1. scheelite-type PbWO4 (I4_1/a): DFT (PBEsol) formation energy from the elements -1.9 eV/atom; vs experiment: formation enthalpy = -1121 kJ/mol (tetragonal)
2. HfTiSe4 (Cm): BEEF-vdW (remark: doubtful: it includes the strain energy of another functional's geometry) formation energy from the elements -1.2 eV/atom
3. Pd3Au3In2 (Pmmm): r2SCAN meta-GGA formation energy from the elements -0.4 eV/atom
4. NbWRu2Ni2 (Imm2): r2SCAN meta-GGA formation energy from the elements 0.0 eV/atom
5. TiCrIr6 (P-6m2): SevenNet-0 (machine-learned potential) formation energy from the elements -0.5 eV/atom
6. AgCu2Sn4 (R-3m): rev-vdW-DF2 (remark: doubtful: it includes the strain energy of another functional's geometry) formation energy from the elements 0.0 eV/atom
7. Pd5S5O3 (Cm): r2SCAN meta-GGA formation energy from the elements -0.3 eV/atom
8. Pb3CdSSe3 (Cm): DFT-LDA (remark: doubtful: it includes the strain energy of another functional's geometry) formation energy from the elements -0.5 eV/atom
9. HfAgF6 (Fm-3m): PET-MAD-S 1.6 (machine-learned potential) formation energy from the elements -2.9 eV/atom
10. ScAs (P6_3/mmc): PET-OMat-S (machine-learned potential) formation energy from the elements -1.3 eV/atom; vs experiment: ScAs (NaCl structure, Fm-3m): formation enthalpy = -65.2 kcal/mol
11. BaHgIn (C2/m): N12 (remark: doubtful: it includes the strain energy of another functional's geometry) formation energy from the elements -0.4 eV/atom
12. C10H12N4O5Se (P1): r²SCAN+D3(BJ) formation energy from the elements -0.4 eV/atom
13. Na2Li2TiS2O2 (C2/m): r2SCAN meta-GGA formation energy from the elements -1.9 eV/atom
14. ScPd2Cd (Fm-3m): DFT (PBEsol) formation energy from the elements -0.7 eV/atom
15. rutile-type SiO2: DFT-LDA (remark: doubtful: it includes the strain energy of another functional's geometry) formation energy from the elements -3.2 eV/atom; vs experiment: formation enthalpy = -874.4 kJ/mol (stishovite, 298 K)
16. Mn2FePtNi8 (Cm): BEEF-vdW (remark: doubtful: it includes the strain energy of another functional's geometry) formation energy from the elements -0.1 eV/atom
17. Ti3CoIr2Si3 (P3m1): DFT (PBEsol) formation energy from the elements -0.5 eV/atom
18. Ti3Ru2In3 (P-62m): DFT (PBEsol) formation energy from the elements -0.3 eV/atom
19. C6H6IAs (P21/m): DFT-LDA (remark: doubtful: it includes the strain energy of another functional's geometry) formation energy from the elements 0.1 eV/atom
20. In6Se5S (P3m1): rev-vdW-DF2 formation energy from the elements -0.5 eV/atom
21. MgLaAgGa2 (I-4m2): TPSS formation energy from the elements -0.5 eV/atom
22. Co3PtGe4 (C2/m): DFT (PBEsol) formation energy from the elements -0.3 eV/atom
23. InAl2N2Sb (P3m1): r²SCAN+rVV10 formation energy from the elements -0.3 eV/atom
24. RbSeO2F (P2_1/m): DFT (PBEsol) formation energy from the elements -1.6 eV/atom